Q: What does r²SCAN give for a pair made of Sb on a lattice site and a Cl interstitial defect in diamond cubic Si (#227) (M_tot = 1 μ_B at q = +1, M_tot = 0 μ_B at q = 0, metastable state at q = 0) (remark: one charge is never the lowest (negative U); the pair isn't bound at some charges; one vibration describes it poorly; from an extrapolated curve; such values missed their lab check)?
A: The Huang Rhys factor (charge 0, from the geometry of charge +1) is 13.

Q: What does PBEsol on rescaled r²SCAN geometries (VASP) give for Sc on Ga's site at the coherent twin boundary on (111) in GaAs (F-43m) (a rotation twin, charge 0, relative to its site in the bulk) (remark: not checked against measurements)?
A: The site energy (1.2 Å from the fault's middle towards the anion face, in hexagonal stacking) is -0.062 eV and the site energy (2.0 Å from the fault's middle towards the cation face, in cubic stacking) is -0.060 eV.

Task: estimate the PBE0-D3(BJ)//ωB97X-D3(BJ) result for the gas-phase dissociative electron attachment e⁻ + ZnCl(hfac) → Zn(hfac)⁻ + Cl (hfac: hexafluoroacetylacetonato) (remark: not checked against measurements).
Answer: thermochemical threshold energy at 0 K 2.06 eV

Task: estimate the ωB97X-D3(BJ) result for gaseous Mo(iPr)F5 (name: pentafluoro(isopropyl)molybdenum).
Answer: zero-point energy 2.910 eV

Q: What does r²SCAN+rVV10 give for a surface Mo atom (bonded to 2 O and 10 Mo, and to Mo of the adsorbate; 1.1 Å below the adsorbate-free surface's top heavy atom) beside reacted Mo(C6H6)2 (split into C6H6Mo (on Mo and O) and C6H6 (with no bond to the surface)) on Mo(110), with half a layer of O in threefold hollows (2×1) (coverage 0.89 per nm²) (remark: other products may be lower)?
A: The shortest bond length Mo-O is 2.06 Å, the longest bond length Mo-O is 2.09 Å, the shortest bond length Mo-Mo is 2.61 Å, the longest bond length Mo-Mo is 3.22 Å and the bond length Mo-Mo (to the adsorbate) is 2.53 Å.

Q: What does ωB97M-V/C-PCM//B3LYP-D4 give for neutral aqueous hydrolysis of Ge(OGeH3)(OH)2–OGeH3 (a cluster mimicking GeO2) at the Ge–O bond (associative pathway in pure water, 3 extra explicit H2O) (remark: this method missed its lab check)?
A: The Gibbs energy of the reactant complex relative to the separated reactants (25 °C) is 16.6 kJ/mol, the Gibbs energy of the first intermediate relative to the separated reactants (adduct, 25 °C) is 32.2 kJ/mol, the Gibbs energy of the second intermediate relative to the separated reactants (adduct, 25 °C) is 67.5 kJ/mol, the Gibbs energy of the third intermediate relative to the separated reactants (adduct, 25 °C) is 31.1 kJ/mol, the Gibbs energy of the fourth transition state relative to the separated reactants (Ge-O breaks, 25 °C) is 36.1 kJ/mol and the Gibbs energy of the product complex relative to the separated reactants (25 °C) is 17.9 kJ/mol.

Task: estimate the r²SCAN + T-matrix and Boltzmann transport result for Al at the Ga position in ZnInGaO4 (#160) (ordered supercell, charge state 0, 1E+20 defects/cc, isotropic average) (remark: this method missed its lab check; the real, disordered material conducts heat much less well; probably a little high, from the phonon mesh).
Answer: reduction of the lattice thermal conductivity at 300 K 3.1 % and added thermal resistivity at 300 K 1.3 m K/kW

Q: What does transition-state theory on rev-vdW-DF2//r²SCAN+rVV10 give for the reaction [C5H7O2]* + Ru(EtCp)2 → EtCp* + [C5H7O2]Ru(EtCp)* (Ru(EtCp)2 = bis(ethylcyclopentadienyl)ruthenium) at a full inhibitor layer of acetylacetone (enol) (bound by Hacac + OH* → C5H7O2* + H2O; 2.8 per nm²) on Cu2O(100) surface bearing 5.6 bridging OH groups per nm², representing the native oxide of copper (1.43 nm² slab cell, gas phase at 10 Pa) (remark: not checked against measurements; from a constrained structure, not a true saddle; the constraint may raise the top; the product can fall back, so it assumes a further step that takes 1 s; with estimated vibrations)?
A: The log10 of the net rate per site in s⁻¹, ignoring competing reactions (150 °C) is -35.8, the log10 of the net rate per site in s⁻¹, ignoring competing reactions (250 °C) is -31.5 and the log10 of the net rate per site in s⁻¹, ignoring competing reactions (350 °C) is -28.6.

Q: What does r²SCAN+rVV10 give for Co on Mo's site in free-standing monolayer 2H-MoTe2 (remark: not checked against measurements)?
A: The formation energy when neutral (from hcp Co and bcc Mo) is 2.11 eV.

Task: estimate the r²SCAN+rVV10 result for atomic oxygen on bare m-ZrO2(-111) (coverage of 0.75 nm⁻²).
Answer: deformation energy of the surface 0.52 eV, interaction energy of the deformed adsorbate and surface -3.28 eV, nonlocal dispersion term of the adsorption energy -0.10 eV, zero-point energy change on adsorption 0.08 eV and highest harmonic wavenumber of the adsorbate 915 cm-1

Q: What does binary-encounter-Bethe (BEB) theory on Hartree-Fock orbitals with an ωB97M-V threshold give for gaseous Sc(MeCp)2 (name: bis(methylcyclopentadienyl)scandium) (remark: not checked against measurements; Hartree-Fock's electronic state may differ from DFT's)?
A: The peak total electron-impact ionization cross section is 31.3 Å² and the electron energy at the peak of the ionization cross section is 72 eV.

Q: What does r²SCAN+rVV10 give for the reaction Ru(tmm)(CO)3 → Ru(tmm)(CO)2* + CO (Ru(tmm)(CO)3 = tricarbonyl(trimethylenemethane)ruthenium) at a full inhibitor layer of HCOOH (bound by HCOOH + OH* → CHO2* + H2O; 4.1 per nm²) on amorphous SiO2 with 4.1 OH per 100 Å² of surface (cell footprint 1.45 nm²) (remark: an unconfirmed saddle; one patch of a glass that a learned potential made; the slab has a lower form)?
A: The Bader charge of the reacting O atom at the transition state is -1.67 e, the Bader charge of the reacting Ru atom at the transition state is 0.84 e and the Bader charge of the reacting C atom at the transition state is 1.15 e.

Q: What does optB88-vdW//rev-vdW-DF2 give for the reaction cyclo[C(CH3)CHC(CH3)OSiO]* → SiOC(CH3)(CHC(CH3)(O))* on Rh(111) (remark: not checked against measurements)?
A: The reaction energy (each species adsorbed separately) is 0.25 eV.

Q: What does RPBE//rev-vdW-DF2 give for the reaction Nb(CH3)3Cl2(g) + 3 SiH3CH3(g) → NbSi2(s) + SiCl2(g) + 3/2 H2(g) + 6 CH4(g) (remark: this method missed its lab check, putting depositions too far uphill)?
A: The electronic reaction energy is -4.10 eV, the reaction free energy with each gas at 1 bar (200 °C) is -6.01 eV, the reaction free energy with each gas at 1 bar (300 °C) is -6.45 eV and the reaction free energy with each gas at 1 bar (400 °C) is -6.88 eV.

Q: What does transition-state theory with Eckart tunneling on ωB97M-V//ωB97X-D3(BJ) give for the gas-phase ligand exchange Ir(C2H4)2Cp + AlH3 → IrH(C2H4)2 + AlH2Cp (remark: not checked against measurements; one step's saddle wasn't found in DFT)?
A: The log10 of the reaction probability per collision (100 °C, high-pressure limit) is -13.1, the log10 of the reaction probability per collision (200 °C, high-pressure limit) is -9.9, the log10 of the reaction probability per collision (300 °C, high-pressure limit) is -8.5 and the log10 of the reaction probability per collision (400 °C, high-pressure limit) is -7.8.

Q: What does PBE0-D3(BJ)//ωB97X-D3(BJ) give for the gas-phase dissociative ionization e⁻ + MoCl3(OtBu) → MoCl2(OtBu) + Cl⁺ + 2 e⁻ (remark: not checked against measurements)?
A: The thermochemical threshold energy at 0 K is 16.40 eV.

Task: estimate the PBEsol on r²SCAN geometries result for La interstitial in hydrogenated amorphous silicon (a-Si:H, 10 at.% H) (net charge +1, Fermi energy at midgap, cell average over ground-state sites) (remark: not checked against measurements; a learned potential made the glass; the glass settled further in some cells).
Answer: solution energy (against bulk La) -1.99 eV and solution energy (against a free La atom) -6.74 eV

Q: What does r²SCAN-D4//ωB97X-D3(BJ) give for the product complex of the gas-phase reaction Si(CH3)3(NHSi(CH3)3) + Si(OH)2(OSiH3)2 → Si(CH3)3(OSi(OH)(OSiH3)2) + Si(CH3)3(NH2) (singlet; second reactant: a molecular model of a geminal silanol; surface modeled: silica) (remark: not checked against measurements)?
A: The enthalpy at 298 K relative to the separated reactants is -106.4 kJ/mol.

Task: estimate the r²SCAN result for rock salt GaN with Sc on 25% of the cation sites (stress-free, one quasi-random Ga36Sc12N48 cell) (remark: the same calculation in r2SCAN+rVV10 missed its lab check).
Answer: energy relative to the wurtzite phase 493.4 meV per formula unit

Q: What does HSE06+rVV10 on r²SCAN+rVV10 geometries give for single Pb atom on free-standing ML 1T-ZrS2 with a top-bottom S vacancy pair at the shortest possible separation (remark: the same calculation in r2SCAN+rVV10 missed its lab check; the empty opening is metastable)?
A: The binding energy (at its deepest site, against the free atom, positive if bound) is 2.86 eV and the energy relative to an adatom on the pristine sheet (at its deepest site) is -0.61 eV.

Task: estimate the optB88-vdW//rev-vdW-DF2 result for the reaction RuF5* + Si(CH3)3* → RuF4* + SiF(CH3)3* on Ru(0001) (remark: this method puts whole depositions too far uphill).
Answer: reaction energy (each species adsorbed separately) -0.90 eV

Q: What does DD-r²SCAN give for a H interstitial defect in polar orthorhombic HfO2 (#29) (total magnetic moment 0 μB for q = +1 and 1 μB for q = 0) (remark: one charge is never the lowest (negative U); from an extrapolated curve; such barriers missed their lab check, and real ones can be far lower)?
A: The classical capture barrier from the configuration-coordinate curves (electron capture at charge +1) is 0.05 eV, the Marcus capture barrier (electron capture at charge +1) is 0.06 eV and the classical capture barrier from the configuration-coordinate curves (hole capture at charge 0) is 2.23 eV.

Q: What does r²SCAN+rVV10//rev-vdW-DF2 give for *Co(CH2CHCH2)(CO)3 → *Co(CH2CHCH)(CO)3 + *H on the Co/Si-terminated CoSi(100) facet (remark: the same calculation in rev-vdW-DF2 missed its lab check; the energy of spin polarization is rev-vdW-DF2's; the slab's lower magnetic state isn't used)?
A: The activation barrier from the adsorbed reactant is 0.59 eV and the energy of the transition state relative to the gas-phase reactant is -1.76 eV.

Task: estimate the optB88-vdW//rev-vdW-DF2 result for CO2 adsorbed on the Si-terminated Mo3Si(110) surface (remark: the same calculation in rev-vdW-DF2 missed its lab check).
Answer: adsorption energy (negative if bound) -0.45 eV and formation energy (against H2O(g), CH4(g) and H2(g)) 1.42 eV

Task: estimate the r²SCAN result for Mg on Si's site next to O on N's site in beta-Si3N4 (P63/m) (charge -1, on the N site with 3 Si at 1.73 Å, atom: O with 2 Si at 1.68 to 1.69 Å and 1 Mg at 1.98 Å, part of the defect).
Answer: Bader charge of O (ground state) -1.67 e

Task: estimate the transition-state theory on r²SCAN+rVV10 result for the reaction O-H* + MoO2(acac)2 → O-MoO2(acac)* + Hacac (MoO2(acac)2 = bis(acetylacetonato)dioxomolybdenum) on amorphous TiO2 with 4.1 OH per 100 Å² of surface (1.46 nm² slab cell, gas phase at 10 Pa) (remark: not checked against measurements; a lower, reacted state exists; one patch of a glass that a learned potential made; with estimated vibrations).
Answer: Arrhenius activation energy of desorption of the gaseous product (250 °C) 0.86 eV, log10 of the prefactor of desorption of the gaseous product in s⁻¹ (250 °C) 17.9 and log10 of the rate constant of desorption of the gaseous product in s⁻¹ (250 °C) 9.6

Task: estimate the r²SCAN-D4/SMD//B3LYP-D4 result for the HF-induced splitting of the Si–N bond in a water-solvated silicon nitride cluster (Si(NH2)2F-NHSiH3) (1 M etchant, 2 more waters treated explicitly, associative channel) (remark: this method missed its lab check; the change with temperature is unreliable; probably overstates the barrier, as another protonated group would leave first; ωB97M-V's Si-N barriers are far below those from measured etch rates).
Answer: log10 of the Eyring rate per bond in s⁻¹ (80 °C, 1 mol/L of etchant) 5.6

Task: estimate the PBEsol ΔSCF on r²SCAN+rVV10 geometries result for a Si atom (bonded to 4 F, and to W of the surface) of intact adsorbed SiF4 on bare W(110) slab (surface coverage 0.88 nm⁻²) (remark: its lab check passed, but had no case like this; partly dissociated, with a bond stretched by over 18%; at best metastable, as a reacted form is lower).
Answer: core-level Si 2p3/2 binding energy (from the Fermi level, calibrated to one measured line) 101.86 eV

Q: What does transition-state theory on HSE06//r²SCAN+rVV10 give for Cl_1 on monolayer MoS2 (remark: the same calculation in r2SCAN+rVV10 missed its lab check on barriers; the prefactor is assumed, and may be tenfold off)?
A: The rate per path of hopping in the easiest direction (25 °C) is 1.8e+07 s⁻¹, the rate per path of hopping in the easiest direction (100 °C) is 2.9e+08 s⁻¹, the rate per path of hopping in the easiest direction (250 °C) is 7.5e+09 s⁻¹ and the rate per path of hopping in the easiest direction (400 °C) is 4.9e+10 s⁻¹.

Task: estimate the ωB97X-D3(BJ) result for gaseous RhH(CO)2.
Answer: dipole moment 1.56 D

Q: What does DD-r²SCAN give for a pair made of B at the Al position and a N vacancy in w-AlN (lowest-energy structure taken separately for each charge) (remark: not checked against measurements)?
A: The transition level above valence band (0/-1) is 5.40 eV, the pressure coefficient of the transition level's height above the valence band (0/-1) is 35 meV/GPa and the pressure coefficient of the transition level's depth below the conduction band (0/-1) is 9 meV/GPa.

Q: What does HSE give for a Si dangling bond (backed by two C and one N) near the interface of nitrided SiO2 on 4H-SiC(11-20) (0.6 Å into the 4H-SiC from interface 1, total charge 0, reaction: Si-F + H2O → Si-OH + HF) (remark: one path at one site in one model; an end point may not be fully relaxed; not checked against measurements)?
A: The energy of the final state relative to the neutral passivated site alone and H2O in the gas is 1.34 eV.